r²SCAN predicts that Mg3 Rh2 Sr2 [C2/m] has a strontium electric field gradient (V$_{zz}$) of -6.66 ×10²¹ V/m², an EFG asymmetry parameter η at the Sr site of 0.63, a magnitude of the Sr quadrupole coupling constant of 49.1 MHz, a highest NQR transition frequency for Sr of 7.92 MHz, a rhodium electric field gradient (V$_{zz}$) of -5.16 ×10²¹ V/m² and an EFG asymmetry parameter η at the Rh site of 0.77.
r²SCAN predicts that SrHf4N6 [Cmcm] has a strontium electric field gradient (V$_{zz}$) of -6.00 ×10²¹ V/m², an EFG asymmetry parameter η at the Sr site of 0.77, a magnitude of the Sr quadrupole coupling constant of 44.3 MHz and a highest NQR transition frequency for Sr of 7.01 MHz.
r²SCAN predicts that Ag2 Ba1 Mg4 Zn1 [R$\bar{3}$m] has a modulus of elasticity in shear of 21.8 GPa, a Young's modulus of 54.7 GPa, a Poisson ratio of 0.25, a ρ of 4.37 g/cm^3, an incompressibility K of 36.1 GPa and a universal anisotropy index A^U of 1.4.
r²SCAN+U predicts that K4 Mg1 Np3 O12 [Im$\bar{3}$m] has an atomic volume of 14.8 Å3/atom.
r²SCAN gives Lu1 O4 Ru1 [P2$_1$/c] a conduction-band density-of-states effective mass of 1.8 m_0, a conduction band effective density of states N$_c$ at 300 K of 6e+19 cm^-3, a CB1–CB2 separation within the CBM spin channel of 0.00 eV, a hole mass of 5.5 m_0, a hole DOS effective mass of 11 m_0 and an effective density of states for holes at T = 300 K of 8.8e+20 cm^-3.
r²SCAN predicts that Zr6CoAl2 [P-62m] has a ⟨V$_{Bader}$⟩(Zr) of 18.4 Å3, a ⟨V$_{Bader}$⟩(Co) of 21.3 Å3 and a ⟨V$_{Bader}$⟩(Al) of 24.9 Å3.
r²SCAN+U predicts that Cu2 O4 Pd1 [C2/m] has an antiferromagnetic transition temperature of 45 K, a mean-field critical temperature of 69 K, a T$_{CW}$ of -8.0 K, a spin-wave bandwidth of 49 meV, a spin-wave velocity along the fastest direction of 12 km/s and a lowest magnon velocity of 4.7 km/s.
r²SCAN gives C2 P1 S1 Sc4 [P$\bar{6}$m2] a highest NQR transition frequency for S of 1.76 MHz.
r²SCAN+rVV10 predicts that KLiCeS3 [P21/m] has a stiffness matrix element C$_{11}$ of 34.5 GPa, a stiffness matrix element C$_{12}$ of 19.5 GPa, a stiffness matrix element C$_{13}$ of 22.5 GPa, a stiffness matrix element C$_{22}$ of 82.5 GPa, a stiffness matrix element C$_{23}$ of 16.3 GPa and a stiffness matrix element C$_{33}$ of 57.2 GPa.
r²SCAN gives Fe1 Mg1 Y3 [C2/m] a magnesium electric field gradient (V$_{zz}$) of 1.06 ×10²¹ V/m², an EFG asymmetry parameter η at the Mg site of 0.28, a magnitude of the Mg quadrupole coupling constant of 5.09 MHz, a highest NQR transition frequency for Mg of 1.50 MHz, an iron electric field gradient (V$_{zz}$) of -3.27 ×10²¹ V/m² and an EFG asymmetry parameter η at the Fe site of 0.06.
r²SCAN gives K2SrOsO6 [I4/m] an E$_f$ of -1.83 eV/atom.
r²SCAN predicts that La2 O5 Sn1 [Pnma] has a stiffness matrix element C$_{44}$ of 77.3 GPa, a stiffness matrix element C$_{55}$ of 55.4 GPa and a stiffness matrix element C$_{66}$ of 54.6 GPa.